First-principles data

[LDA on r2SCAN+rVV10 geometries] orthorhombic (Pca2_1) Hf0.5Zr0.5O2(001) ferroelectric capacitor with W(110) electrodes at zero bias, 8 cation planes thick, ordered alloy, bcc W strained to fit the film, abrupt single-domain model, polarization counted from cubic fluorite, with Ti in place of all the outermost cations at its top interface, polarized away from the top interface (remark: not checked against measurements): Δ(E_CBM − EF) at the top interface relative to the stoichiometric termination = 0.19 eV
[PBEsol on r2SCAN+rVV10 geometries] a shorted capacitor of polar (Pca21) Hf0.5Zr0.5O2 (111) between Ru(0001) electrodes, 6 cation planes thick, ordered alloy, hcp Ru strained to fit the film, abrupt single-domain model, polarization counted from cubic fluorite, with 1/2 H added for each outermost cation at its top interface, polarized toward the top interface (remark: not checked against measurements): Δ(E_CBM − EF) at the top interface relative to the stoichiometric termination = -0.10 eV
[LDA on r2SCAN+rVV10 geometries] a shorted capacitor of polar (Pca21) Hf0.5Zr0.5O2 (001) between Mo(110) electrodes, 8 cation planes thick, ordered alloy, bcc Mo strained to fit the film, abrupt single-domain model, polarization counted from cubic fluorite, with 1/2 O removed and 1/2 N added for each outermost cation at its top interface, polarized toward the top interface (remark: not checked against measurements): Δ(E_CBM − EF) at the top interface relative to the stoichiometric termination = -0.03 eV
[RPBE on r2SCAN+rVV10 geometries] wurtzite Al0.67Sc0.33N(0001) film sandwiched between two Pt(111) electrodes under short-circuit boundary conditions, 8 cation planes thick, ordered alloy with zigzag chains of the rarer cation, fcc Pt strained to fit the film, abrupt single-domain model, with 2/3 N added for each outermost cation at its top interface, polarized away from the top interface (remark: not checked against measurements; an electrode reconstructed): Δ(E_CBM − EF) at the top interface relative to the stoichiometric termination = 0.43 eV